First-principles data

| Crystal | Symmetry | Case | Theory | Result |
|---|---|---|---|---|
| RbAg2AuS2 | C2/m | +1.6% biaxial strain in the (010) plane | DFT (r2SCAN) | longest distance from Rb to its first shell of neighbours 4.219 Å |
| Zn2In3GaO8 | R-3m | - | RPA@r²SCAN | energy of formation -1.86 eV per atom |
| GeS<sub>3</sub>TeZr | No. 156 | - | DFT-LDA | density of states within about 0.2 eV of the Fermi level 0.231 states/eV per atom |
| ClCsF | No. 139 | - | SevenNet-0 (machine-learned potential) | elastic constant C44 1.42 GPa; Poisson's ratio (Hill average) 0.371; longitudinal speed of sound in a polycrystal 2.382 km/s; transverse speed of sound in a polycrystal 1.079 km/s; elastic Debye temperature 116.5 K |